Crystal	Space group	Case	Method	Result
Mn2CoZn	P4mm	+0.75% biaxial strain in the (100) plane	DFT (r2SCAN)	calculated band gap 0.00 eV
Y3Zn2Si	P4/mmm	-	r2SCAN+SOC	formation energy per atom -0.46 eV/atom
ordered CdS0.6Se0.4	R3m	-	DFT (r2SCAN)	volume 26.7 Å³/atom
Na2CuAsSe4	I-42m	with the lattice vectors of Na2CuAsS4	DFT (r2SCAN)	wavenumber of the lowest-lying optical phonon at the Brillouin zone centre (negative if imaginary) 10.16 cm⁻¹
tialite (aluminium titanate)	-	[001] axis strained uniaxially by +1%	DFT-PBEsol	static k value 15.4
ordered Ba0.5Ca0.5F2	Cmcm	-	DFT (r2SCAN)	formation energy per atom -4.10 eV/atom
InGaPoSe2	Cc	-	PET-MAD-S 1.6+D3(BJ) (machine-learned potential)	bulk modulus 22 GPa
Mg2Zn3Se4Te	R3m	-	HLE17	calculated direct band gap 1.327 eV